Simulation summary

Crystal & Case & Theory & Remark & Mixing energy relative to isostructural SnSSe and SnSTe sheets [meV/atom] \\
\hline
ordered SnSTe$_{0.5}$Se$_{0.5}$ & freestanding sheet & SevenNet-l3i5 (machine-learned potential) & doubtful: the cell and its end members may not have kept one structure & 1.883 \\
Sn4S4TeSe3 & sheet & GGA-PBEsol & doubtful: the cell and its end members may not have kept one structure & 2.340 \\